Simulation summary

reaction Rh(cod)(Cp)* + H* → Rh(cod)* + CpH* on Rh(100), cod: 1,5-cyclooctadiene | harmonic transition-state theory on rev-vdW-DF2 (remark: this method missed its lab check on barriers; the path may rise further; only an estimate, as no saddle converged) | lg(kf/s⁻¹) at 200 °C, site-normalised, unit coverages 10.1 | lg(kf/s⁻¹) at 300 °C, site-normalised, unit coverages 10.4 | lg(kf/s⁻¹) at 400 °C, site-normalised, unit coverages 10.6 | 300 °C reverse rate constant per site at unit coverages, log10(k/s⁻¹) -4.0
CHCHCHCHCHCH(ads) → 2 CHCHCH(ads) on Ir(100) | harmonic transition-state theory on rev-vdW-DF2 (remark: this method missed its lab check on barriers) | lg(k_fwd/s⁻¹) at 200 °C 0.5 | lg(k_fwd/s⁻¹) at 300 °C 2.8 | lg(k_fwd/s⁻¹) at 400 °C 4.5 | 300 °C reverse rate constant per site at unit coverages, log10(k/s⁻¹) -1.3
the reaction BHN(C(CH3)(NCH3))(CH3)* → Me-amd* + BH* on Ru(10-11), Me-amd: N,N'-dimethylacetamidinate | harmonic transition-state theory on r²SCAN+rVV10//rev-vdW-DF2 (remark: the same calculation in rev-vdW-DF2 missed its lab check on barriers) | lg(k_fwd/s⁻¹) at 200 °C 2.7 | lg(k_fwd/s⁻¹) at 300 °C 4.8 | lg(k_fwd/s⁻¹) at 400 °C 6.2 | 300 °C reverse rate constant per site at unit coverages, log10(k/s⁻¹) 2.7
surface reaction (CH3)3CNH2_ads → (CH3)3CNH_ads + H_ads on Mo(110) with 2.7 × 10¹⁴ cm⁻² of preadsorbed CH2CHCH2, cell cross-section 1.12 nm^2 | harmonic transition-state theory on r²SCAN+rVV10//rev-vdW-DF2 (remark: the same calculation in rev-vdW-DF2 missed its lab check on clean surfaces' barriers; the barrier may be too high, as the path starts above the reactants' lowest state; may be too fast, as any rise to the separated fragments isn't counted) | lg(k_fwd/s⁻¹) at 200 °C 4.9 | lg(k_fwd/s⁻¹) at 300 °C 6.3 | lg(k_fwd/s⁻¹) at 400 °C 7.3
the reaction Hf(cyclo[CCHCHCHCH])(N(CH3)2)3* → Hf(N(CH3)2)3* + cyclo[CCHCHCHCH]* on Hf/N-terminated HfN(100) | harmonic transition-state theory on rev-vdW-DF2 (remark: this method missed its lab check on barriers; an adsorbate's ring lies on the surface, and has nearly left its metal; no saddle was found on the path) | lg(k_fwd/s⁻¹) at 200 °C 6.6 | lg(k_fwd/s⁻¹) at 300 °C 7.9 | lg(k_fwd/s⁻¹) at 400 °C 8.8
CH2CCH* → CH2CC* + H*, Al/Cu-terminated θ-CuAl2(101) | harmonic transition-state theory on r²SCAN+rVV10//rev-vdW-DF2 (remark: the same calculation in rev-vdW-DF2 missed its lab check on barriers) | lg(k_fwd/s⁻¹) at 200 °C -2.5 | lg(k_fwd/s⁻¹) at 300 °C 0.3 | lg(k_fwd/s⁻¹) at 400 °C 2.3 | 300 °C reverse rate constant per site at unit coverages, log10(k/s⁻¹) 3.5
CH2NH2* → CH2NH* + H* on Al/Ru-terminated RuAl(110) | harmonic transition-state theory on r²SCAN+rVV10//rev-vdW-DF2 (remark: the same calculation in rev-vdW-DF2 missed its lab check on barriers; the slab's lower magnetic state isn't used) | lg(k_fwd/s⁻¹) at 200 °C 4.9 | lg(k_fwd/s⁻¹) at 300 °C 6.5 | lg(k_fwd/s⁻¹) at 400 °C 7.5 | 300 °C reverse rate constant per site at unit coverages, log10(k/s⁻¹) -0.2
the reaction cyclo[C(CH3)(NCH3)N(CH3)SiH]* → cyclo[C(CH3)(NCH3)N(CH3)Si]* + H* on Co(0001) | harmonic transition-state theory on optB88-vdW//rev-vdW-DF2 (remark: the same calculation in rev-vdW-DF2 missed its lab check on barriers; no saddle was found on the path) | lg(k_fwd/s⁻¹) at 200 °C 13.0 | lg(k_fwd/s⁻¹) at 300 °C 13.1 | lg(k_fwd/s⁻¹) at 400 °C 13.1 | 300 °C reverse rate constant per site at unit coverages, log10(k/s⁻¹) 9.9
the reaction Ni(dmap)2* → Ni(CH3N(CH3)CH2C(CH3)O)(dmap)* + H* on Ni/Si-terminated NiSi(111) precovered with 3.9 CH3 per nm², 1.54 nm² cell, dmap: 1-dimethylamino-2-propoxide | harmonic transition-state theory on RPBE//rev-vdW-DF2 (remark: a bond is so stretched that an adsorbate may be little more than its pieces; the barrier may be far too high, as the path may not begin at the reactant's lowest pose; the layer rearranges into a higher form than its reference, and a lower one may exist; may be too fast, as any rise to the separated fragments isn't counted) | lg(k_fwd/s⁻¹) at 200 °C -16.9 | lg(k_fwd/s⁻¹) at 300 °C -11.4 | lg(k_fwd/s⁻¹) at 400 °C -7.4
dissociation of adsorbed SiH2I2 into adsorbed SiHI2 and H on Cl-covered, Si-terminated tetragonal MoSi2(112) (8.1 Cl nm⁻²), cell cross-section 1.24 nm^2 | harmonic transition-state theory on r²SCAN+rVV10//rev-vdW-DF2 (remark: the same calculation in rev-vdW-DF2 missed its lab check on clean surfaces' barriers; the surface itself rearranges; the layer has a lower arrangement that the search missed; the layer rearranges into a higher form than its reference, and a lower one may exist; may include a further rebuilding of the surface) | lg(k_fwd/s⁻¹) at 200 °C -12.7 | lg(k_fwd/s⁻¹) at 300 °C -8.4 | lg(k_fwd/s⁻¹) at 400 °C -5.3
reaction Si2Cl6* → 2 SiCl3* on Si-terminated CoSi2(111) precovered with 1.3 iPr-amd per nm², 1.49 nm² cell, iPr-amd: N,N'-diisopropylacetamidinate | harmonic transition-state theory on r²SCAN+rVV10//rev-vdW-DF2 (remark: the same calculation in rev-vdW-DF2 missed its lab check on clean surfaces' barriers; only an estimate, as no saddle converged; may be too fast, as any rise to the separated fragments isn't counted) | lg(k_fwd/s⁻¹) at 200 °C -10.1 | lg(k_fwd/s⁻¹) at 300 °C -6.1 | lg(k_fwd/s⁻¹) at 400 °C -3.2 | log10 of the unblocked reaction probability per gas-surface encounter at 300 °C (no blocking by the layer) -18.6